Simulation summary

Q: What does r2SCAN give for Cs₂Nb₃TcO₁₂ (P2₁)?
A: The calculated band gap is 2.2 eV.